Computed values

PBE run on rhombohedral Zr₄C₃N in R-3m, (11-20) surface plane, film 8.3 angstroms in thickness finished: density of states N(E) averaged over approximately E_F ± 0.2 eV = 0.296 states/eV per atom
PBE run on chalcopyrite CuInS2 in I-42d, (110) surface, 5.9 Å film finished: surface energy = 0.39 J/m^2
LDA run on Mg3Al2Si3N8 in Pm finished: V/N = 10.4 Å³/atom
r²SCAN run on orthorhombic indium monoiodide in Cmcm, (1 0 0) surface plane, film 9.5 angstroms in thickness finished: electron affinity χ = 3.37 eV
PBE run on TiAlAs in Fdd2, (010) surface, 6.7 Å film finished: surface energy = 1.49 J/m^2
GLLB-SC run on Zr3SnC4 in P-43m finished: directionally averaged hole effective mass (harmonic mean) = 1.112 m0
r²SCAN run on orthorhombic tungsten diphosphide, (0 1 0) surface plane, film 16.7 angstroms in thickness finished: density of states N(E) averaged over approximately E_F ± 0.2 eV = 0.278 states/eV per atom
r²SCAN run on trigonal In₂Ga₃AlSb₆ in P3m1, S_Sb (site 6 of 6), substituted fraction x = 1/18 finished: ΔE_sub = -0.01 eV
PBE run on zinc-blende boron monophosphide, (1 1 0) surface plane, film 20.9 angstroms in thickness finished: electron affinity χ = 5.11 eV
PBE run on NiMoP2 in P63/mmc, (10-10) surface, 8.7 Å film finished: WF = 4.94 eV
PBE+D3(BJ) run on triclinic ordered Hf₀.₅Zr₀.₅S₂ in P-1 finished: G_VRH = 28.03 GPa, isotropic Young's modulus in the Voigt–Reuss–Hill (VRH) scheme = 67.93 GPa, Voigt-Reuss-Hill Poisson ratio ν_VRH = 0.212
optB86b-vdW run on rhombohedral Hf₃TaC₄ in R-3m, Cl_C (next to 6 Hf), substituted fraction x = 1/16 finished: density of states N(E) averaged over approximately E_F ± 0.4 eV = 0.243 states/eV per atom